{"formula": "Sr6RhPd", "sg": "C2/m, #12", "xc": "r²SCAN+rVV10", "remark": "metallic, and in good metals electrons carry most of the heat", "B/G ratio": 1.62, "longitudinal acoustic velocity [km s⁻¹]": 2.99, "shear sound velocity [km s⁻¹]": 1.74, "v_m [km s⁻¹]": 1.93, "Debye temperature T_D [K]": 166, "minimum lattice thermal conductivity [W m-1 K-1]": 0.30}
{"formula": "Sc3Mg3Pt2Au", "sg": "P-62m, #189", "xc": "r2SCAN", "remark": "metallic, and in good metals electrons carry most of the heat", "B/G ratio": 7.31, "longitudinal acoustic velocity [km s⁻¹]": 3.89, "shear sound velocity [km s⁻¹]": 1.32, "v_m [km s⁻¹]": 1.50, "Debye temperature T_D [K]": 167, "minimum lattice thermal conductivity [W m-1 K-1]": 0.51}
{"formula": "ScMgIr2Ga2", "sg": "P-3m1, #164", "xc": "r2SCAN", "remark": "metallic, and in good metals electrons carry most of the heat", "B/G ratio": 1.93, "longitudinal acoustic velocity [km s⁻¹]": 4.42, "shear sound velocity [km s⁻¹]": 2.45, "v_m [km s⁻¹]": 2.73, "Debye temperature T_D [K]": 324, "minimum lattice thermal conductivity [W m-1 K-1]": 0.82}
{"formula": "ScNb3Fe8", "sg": "R3m, #160", "xc": "r2SCAN", "remark": "metallic, and in good metals electrons carry most of the heat", "B/G ratio": 1.68, "longitudinal acoustic velocity [km s⁻¹]": 6.03, "shear sound velocity [km s⁻¹]": 3.48, "v_m [km s⁻¹]": 3.86, "Debye temperature T_D [K]": 478, "minimum lattice thermal conductivity [W m-1 K-1]": 1.3}
{"formula": "C6H10CoN2O8", "sg": "C2/c, #15", "xc": "r²SCAN+U+rVV10", "B/G ratio": 3.25, "longitudinal acoustic velocity [km s⁻¹]": 4.80, "shear sound velocity [km s⁻¹]": 2.24, "v_m [km s⁻¹]": 2.53, "Debye temperature T_D [K]": 360, "minimum lattice thermal conductivity [W m-1 K-1]": 1.2}
{"formula": "Ca2Sc2CBi2", "sg": "I4/mmm, #139", "xc": "r2SCAN", "remark": "metallic, and in good metals electrons carry most of the heat", "B/G ratio": 1.45, "longitudinal acoustic velocity [km s⁻¹]": 4.46, "shear sound velocity [km s⁻¹]": 2.67, "v_m [km s⁻¹]": 2.95, "Debye temperature T_D [K]": 303, "minimum lattice thermal conductivity [W m-1 K-1]": 0.65}
{"formula": "Cs2Mo3O9(SeO3)", "sg": "P63, #173", "xc": "r2SCAN", "B/G ratio": 2.13, "longitudinal acoustic velocity [km s⁻¹]": 3.92, "shear sound velocity [km s⁻¹]": 2.11, "v_m [km s⁻¹]": 2.35, "Debye temperature T_D [K]": 277, "minimum lattice thermal conductivity [W m-1 K-1]": 0.71}
{"formula": "YRu2IrC", "sg": "P4/mmm", "xc": "r2SCAN", "remark": "metallic, and in good metals electrons carry most of the heat", "B/G ratio": 1.75, "longitudinal acoustic velocity [km s⁻¹]": 6.06, "shear sound velocity [km s⁻¹]": 3.45, "v_m [km s⁻¹]": 3.84, "Debye temperature T_D [K]": 471, "minimum lattice thermal conductivity [W m-1 K-1]": 1.2}